Simulation summary

[PBEsol on r2SCAN geometries] additional germanium atom in the amorphous TaN matrix, inserted into the largest voids, then relaxed, average over sites (remark: the same calculation in r2SCAN missed its lab check; a learned potential made the glass; the glass settled further at some sites; some hops don't start from their lowest state; single hops understate the barrier to diffusion): lowest barrier for a single hop = 2.77 eV, saddle-point solution energy of the lowest-barrier hop vs. bulk Ge = 3.68 eV
[RPBE//rev-vdW-DF2] CHOH* dissociation to HCO* + H* on Si-terminated PtSi(011) (cell axes ordered b < a < c) (remark: not checked against measurements): Δ_rE for separately adsorbed species = -0.67 eV
[r2SCAN ΔSCF on r2SCAN+rVV10 geometries] p(2×2)-O/Ir(111) (0.25 ML, fcc hollow), N atom (bonded to H and 2 Si; donating an H bond to O) of intact adsorbed SiMe3(NHSiMe3), coverage 0.98 × 10¹⁴ cm⁻² (remark: its lab check passed, but had no case like this): N 1s core-level binding energy relative to E_F (calibrated against one experimental peak) = 396.83 eV
[a collision-limit estimate on CCSD(T)//PBE0-D3(BJ)] gas-phase reaction SiMe2F2 → SiMeF2 + Me (remark: not checked against measurements): common logarithm of an upper bound on the high-pressure-limit rate constant in s⁻¹ at 200 °C = -26.3, common logarithm of an upper bound on the high-pressure-limit rate constant in s⁻¹ at 300 °C = -18.4, common logarithm of an upper bound on the high-pressure-limit rate constant in s⁻¹ at 400 °C = -12.9
[RPBE//rev-vdW-DF2] N(CH3)3 loss from AlH(N(CH3)3)* to give AlH* + N(CH3)3* on tungsten (110) (remark: this method puts whole depositions too far uphill): Δ_rE for separately adsorbed species = 0.94 eV
[PBEsol] Pca2₁ HfO2, epitaxially strained to the (011) plane of the polar phase at 0% biaxial strain, in its own lowest-energy orientation (remark: not checked against measurements): film energy relative to the polar orthorhombic phase (Pca2_1) film = 0.0 meV per formula unit
[r2SCAN] amorphous form of InGaZnO4, H atom (of a hydroxyl; nearest O at 0.976 and 1.93 Å; its O has Zn at 2.00 Å (which has 4 O), In at 2.17 Å (3 O)) at interstitial H (charge -1; as a hydroxyl; nearest metals In at 2.6 Å, Zn at 2.6 Å, Ga at 2.7 Å, Ga at 2.8 Å and In at 3.0 Å) (remark: such values missed their lab check, which had only other elements; a learned potential made the glass; metals trap two of the electrons, and in HSE06 such forms are almost never as stable as charge +1; includes a lasting rearrangement of the glass): ²H quadrupole coupling constant C_Q = 0.260 MHz, quadrupole asymmetry parameter η = 0.08
[optB88-vdW//rev-vdW-DF2] N2H4/Ru(0001) with 2.5 acac nm⁻² preadsorbed, 1.59 nm² cell, acac: acetylacetonate (remark: the same calculation in rev-vdW-DF2 missed its lab check on clean surfaces; the clean surface's cell may differ in width): change in adsorption energy relative to the clean surface (positive = weaker binding) = -0.64 eV